{"formula": "Cd2 Ni3 Pd3", "sg": "Pmmm", "xc": "DFT-PBEsol", "longitudinal sound speed in the polycrystalline material [km s⁻¹]": 4.719, "aggregate shear-wave velocity VS [km s⁻¹]": 2.222, "Debye temperature (elastic) [K]": 308.9}
{"formula": "Ba2 Ir1 O6 Sc1", "sg": "Fm3̄m", "xc": "PET-OMat-S (machine-learned potential)", "longitudinal sound speed in the polycrystalline material [km s⁻¹]": 5.992, "aggregate shear-wave velocity VS [km s⁻¹]": 3.422, "Debye temperature (elastic) [K]": 470.5}
{"formula": "Fe1 Mn3 Zn12", "sg": "Im3̄m", "xc": "MACE-MPA-0 (machine-learned potential)", "longitudinal sound speed in the polycrystalline material [km s⁻¹]": 4.559, "aggregate shear-wave velocity VS [km s⁻¹]": 2.471, "Debye temperature (elastic) [K]": 341.0}
{"formula": "Cr2Pd2AgAu3", "sg": "Fmmm", "xc": "DFT-HSE06", "longitudinal sound speed in the polycrystalline material [km s⁻¹]": 3.806, "aggregate shear-wave velocity VS [km s⁻¹]": 1.857, "Debye temperature (elastic) [K]": 244.4}
{"formula": "Ca2 Co1 O6 W1", "sg": "Fm3̄m", "xc": "PET-OMat-S (machine-learned potential)", "longitudinal sound speed in the polycrystalline material [km s⁻¹]": 6.458, "aggregate shear-wave velocity VS [km s⁻¹]": 3.386, "Debye temperature (elastic) [K]": 487.5}
{"formula": "Ag7 Co1", "sg": "Fm3̄m", "case": "at the lattice parameters of CoPd₇", "xc": "PET-OMat-S (machine-learned potential)", "longitudinal sound speed in the polycrystalline material [km s⁻¹]": 4.679, "aggregate shear-wave velocity VS [km s⁻¹]": 2.040, "Debye temperature (elastic) [K]": 278.8}
{"formula": "Cu4 Sn1 Sr1", "sg": "F4̄3m", "xc": "DFT-PBEsol", "longitudinal sound speed in the polycrystalline material [km s⁻¹]": 4.266, "aggregate shear-wave velocity VS [km s⁻¹]": 2.219, "Debye temperature (elastic) [K]": 292.1}
{"formula": "Al1 Rh7", "sg": "Fm3̄m", "xc": "PET-OMat-S (machine-learned potential)", "longitudinal sound speed in the polycrystalline material [km s⁻¹]": 5.931, "aggregate shear-wave velocity VS [km s⁻¹]": 3.319, "Debye temperature (elastic) [K]": 456.8}
{"formula": "ZrCu4Mg", "sg": "F-43m", "xc": "PET-OMat-S (machine-learned potential)", "longitudinal sound speed in the polycrystalline material [km s⁻¹]": 4.954, "aggregate shear-wave velocity VS [km s⁻¹]": 2.636, "Debye temperature (elastic) [K]": 358.9}
{"formula": "ordered Zn₀.₂₅Cd₀.₇₅Te", "sg": "Pm3̄m", "xc": "PET-OMat-S (machine-learned potential)", "longitudinal sound speed in the polycrystalline material [km s⁻¹]": 3.311, "aggregate shear-wave velocity VS [km s⁻¹]": 1.791, "Debye temperature (elastic) [K]": 196.4}
{"formula": "C4 Cr2 Ta1 Zr1", "sg": "P2/m", "case": "at the lattice parameters of Cr₂TaNbC₄", "xc": "DFT-PBEsol", "longitudinal sound speed in the polycrystalline material [km s⁻¹]": 7.597, "aggregate shear-wave velocity VS [km s⁻¹]": 4.312, "Debye temperature (elastic) [K]": 668.4}
{"formula": "Br3 Tl1 Yb1", "sg": "Pm3̄m", "xc": "DFT-HSE06", "remark": "doubtful: two programs disagree under PBEsol", "longitudinal sound speed in the polycrystalline material [km s⁻¹]": 2.599, "aggregate shear-wave velocity VS [km s⁻¹]": 1.404, "Debye temperature (elastic) [K]": 141.8}
{"formula": "Pb7 Sn1 Te8", "sg": "Fm3̄m", "xc": "MACE-MPA-0 (machine-learned potential)", "longitudinal sound speed in the polycrystalline material [km s⁻¹]": 2.925, "aggregate shear-wave velocity VS [km s⁻¹]": 1.631, "Debye temperature (elastic) [K]": 165.2}
{"formula": "Ni5 V1", "sg": "F4̄3m", "xc": "SevenNet-l3i5 (machine-learned potential)", "longitudinal sound speed in the polycrystalline material [km s⁻¹]": 5.722, "aggregate shear-wave velocity VS [km s⁻¹]": 2.964, "Debye temperature (elastic) [K]": 439.5}
{"formula": "Cd1 In4 La4 Mg4 Zn3", "sg": "P4̄3m", "xc": "PET-OMat-S (machine-learned potential)", "longitudinal sound speed in the polycrystalline material [km s⁻¹]": 3.681, "aggregate shear-wave velocity VS [km s⁻¹]": 1.938, "Debye temperature (elastic) [K]": 219.6}
{"formula": "Cr1 Fe4 Rh1", "sg": "F4̄3m", "xc": "DFT-PBEsol", "remark": "doubtful", "longitudinal sound speed in the polycrystalline material [km s⁻¹]": 6.409, "aggregate shear-wave velocity VS [km s⁻¹]": 3.765, "Debye temperature (elastic) [K]": 550.6}
{"formula": "BaCuZn3", "sg": "Pm-3m", "case": "on the lattice of BaPtZn3", "xc": "MACE-MPA-0 (machine-learned potential)", "longitudinal sound speed in the polycrystalline material [km s⁻¹]": 3.204, "aggregate shear-wave velocity VS [km s⁻¹]": 1.834, "Debye temperature (elastic) [K]": 209.1}
{"formula": "CrIrZn4", "sg": "C2/m", "xc": "DFT-PBEsol", "remark": "not the ground state", "longitudinal sound speed in the polycrystalline material [km s⁻¹]": 4.988, "aggregate shear-wave velocity VS [km s⁻¹]": 2.764, "Debye temperature (elastic) [K]": 385.7}
{"formula": "Y2CoCu", "sg": "P4/mmm", "xc": "DFT-PBEsol", "remark": "not the ground state", "longitudinal sound speed in the polycrystalline material [km s⁻¹]": 4.481, "aggregate shear-wave velocity VS [km s⁻¹]": 2.350, "Debye temperature (elastic) [K]": 293.2}
{"formula": "calcium disulfide (CaS₂)", "sg": "Pa3̄", "xc": "vdW-DF-C09", "longitudinal sound speed in the polycrystalline material [km s⁻¹]": 5.359, "aggregate shear-wave velocity VS [km s⁻¹]": 2.427, "Debye temperature (elastic) [K]": 283.7}
{"formula": "Pb3 S4 Sn1", "sg": "Pm3̄m", "xc": "DFT-PBEsol", "longitudinal sound speed in the polycrystalline material [km s⁻¹]": 3.816, "aggregate shear-wave velocity VS [km s⁻¹]": 2.144, "Debye temperature (elastic) [K]": 242.2}
{"formula": "Ir7Cd", "sg": "Fm-3m", "xc": "DFT-HSE06", "longitudinal sound speed in the polycrystalline material [km s⁻¹]": 5.321, "aggregate shear-wave velocity VS [km s⁻¹]": 3.021, "Debye temperature (elastic) [K]": 410.3}
{"formula": "Fe1 Ga1 Ti1", "sg": "I4mm", "xc": "DFT-r2SCAN", "remark": "doubtful", "longitudinal sound speed in the polycrystalline material [km s⁻¹]": 5.630, "aggregate shear-wave velocity VS [km s⁻¹]": 3.176, "Debye temperature (elastic) [K]": 436.9}
{"formula": "Ca8 Ir1", "sg": "Fm3̄m", "xc": "SG4", "longitudinal sound speed in the polycrystalline material [km s⁻¹]": 3.548, "aggregate shear-wave velocity VS [km s⁻¹]": 1.911, "Debye temperature (elastic) [K]": 189.1}